GGA-PBEsol predicts that a Co_Fe center in Sc2BiFeO6 [R3, no. 146] (substitution level 1/4) has a total magnetization of the cell of 19 μB and a maximum atom-resolved spin moment of 3.934 μB.
DFT-LDA gives a Va_Cd[0] center in Cu2CdO4 [I4_1/amd, no. 141] (supercell of 28 atoms) a total magnetization of the cell of 1.999 μB and a maximum atom-resolved spin moment of 0.248 μB.